hydroxylated rutile SnO2(110), with 4.7 terminal OH and 4.7 bridging OH per nm², after replacing 9.3 OH per nm² by F (1.29 nm² cell) was studied in r²SCAN+rVV10 (remark: from a provisional projection; sensitive to the slab's thickness), where its bond-averaged F-Sn ICOHP for added F atoms with Sn coordination number 1 equals -6.16 eV and its mean ICOBI per F–Sn bond, added F with 1 Sn neighbours equals 0.61.